First-principles data

According to RPBE//r2SCAN+rVV10, the reaction O-Fe(C5H5)* + HCOOH → O-Fe(O2CH)* + CpH (co-reactant's ligand exchange; following O-H* + FeCp2 → O-Fe(C5H5)* + CpH; the grafted Fe is bonded to one O and one OH of the surface) on α-cristobalite SiO2(101) with single silanols (one OH per surface Si) at 4.9 per nm² (1.63 nm² supercell) (remark: r2SCAN+rVV10 missed its lab check on barriers) has an activation energy from the adsorbed state of 0.23 eV, a transition-state energy relative to the separated reactants of 0.16 eV, a reverse barrier from the adsorbed products of 0.31 eV and an overall reaction barrier, maximum energy rise from any state to a subsequent state, including product desorption of 0.23 eV.

At the rev-vdW-DF2//r2SCAN+rVV10 level, the reaction GeH3SiH3(g) + H* → GeH3* + SiH4(g) (exchange with a surface group; the molecule's Ge atom gives one of its own H atoms to the leaving group, and takes the surface's) at a surface Ge atom on H-covered Ge(110) (1.36 nm² cell) (remark: not checked against measurements) shows an activation energy from the adsorbed state of 1.36 eV, a transition-state energy relative to the separated reactants of 1.12 eV, a reverse barrier from the adsorbed products of 1.65 eV and an overall reaction barrier, maximum energy rise from any state to a subsequent state, including product desorption of 1.36 eV.